Calculated properties

[HSE06] (001)-oriented InHg2CsSe4 surface in I222, thickness t = 13.8 Å: calculated band gap = 2.62 eV
[HISS] CoPt5 in P-62m, (10-10) surface, 16.4 Å film: calculated band gap = 0.00 eV
[PBEsol] (100)-oriented NiYP2 surface in I-4m2, thickness t = 9.4 Å: calculated band gap = 0.00 eV
[PBEsol+DMFT] TlFeBr3 in Pnma, (001) surface, 7.5 Å film: calculated band gap = 2.23 eV
[HSE03] kotulskite (palladium monotelluride) in P63/mmc, (10-10)-oriented surface, thickness t = 3.6 Å: calculated band gap = 0.00 eV; vs lab value: bulk PdTe (NiAs type, P63/mmc): band gap 0 eV (a metal, no gap)
[mBEEF] (11-20)-oriented PdBa2Se surface in R-3m, thickness t = 9.1 Å: calculated band gap = 1.11 eV
[r2SCAN] NiRhMg2Sb2 in Ibam: calculated band gap = 0.00 eV
[HSE06] (11-20)-oriented HfScN surface in P3m1, thickness t = 8.0 Å: calculated band gap = 0.00 eV
[HISS] (100)-oriented Ga2Nb2Hf surface in P4/mbm, thickness t = 14.0 Å: calculated band gap = 0.00 eV
[HSE06] Sc6SbSe5 in C2/m, (010) surface, 5.8 Å film: calculated band gap = 0.00 eV
[PBEsol] (100)-oriented SrLi2GeS4 surface in I-42m, thickness t = 6.5 Å: calculated band gap = 2.84 eV; vs lab value: bulk SrLi2GeS4 (tetragonal, I-42m): band gap 3.75 eV
[optB86b-vdW] NiCu2Al2 in Cm, (010) surface, 5.3 Å film: calculated band gap = 0.00 eV